First-principles data

Formula  Symmetry  Case  Theory  Remark  Result
(100) MgCu<sub>2</sub>GeSe<sub>4</sub> surface  I-42m  5.7 Å thick film  BEEF-vdW  -  ionization energy 5.70 eV
(10-10) hexagonal close-packed barium surface  -  11.3 Å thick film  DFT (LDA)  -  density of states within about 0.2 eV of the Fermi level 1.611 states/eV per atom
Hf2Zr2S7Se  Cm  sheet, 1 layer  r²SCAN+D3(BJ)  -  electron affinity 5.16 eV
TiTaCo<sub>2</sub>Al<sub>4</sub>  Pmm2  -  HISS+SOC  -  density of states within about 0.4 eV of the Fermi level 0.219 states/eV per atom
RhCo3Pt2  P-3m1  -  PET-OMat-S (machine-learned potential)  -  bulk modulus 174 GPa
HfV3C4  R-3m  -  DFT-HSE06  doubtful: it includes the strain energy of another functional's geometry  formation energy -0.60 eV per atom
IrPTe  -  (100) film, about 10 Å thick (on the ordered crystal's own axes), with Se for the outermost Te  DFT-r2SCAN  -  density of states within about 0.2 eV of the Fermi level 0.366 states/eV per atom
AgNCO  R-3  oxygen-site sulfur (S<sub>O</sub>), 1/6 substitution  AM05  -  calculated widest gap near the Fermi level 2.075 eV; calculated gap between filled and empty levels 2.075 eV